B₂CCeFe₂ (space group I4/mmm) / r²SCAN / density 6.80 g/cm³ / energy above competing phases 62 meV/atom / cohesive energy 5.89 eV/atom / states at Fermi level 0.53 per eV per atom
Np₃Pb₂Ru₄Zr₃ (space group P4/mmm) / GGA-PBE / net moment 0.2 μB per atom
Li3BF2 (space group P-6m2) / r2SCAN+rVV10 / energy of formation -2.1 eV per atom
CuGaSe₄Zn₂ (space group P4̄2c) / r2SCAN+rVV10 / energy of formation -0.7 eV per atom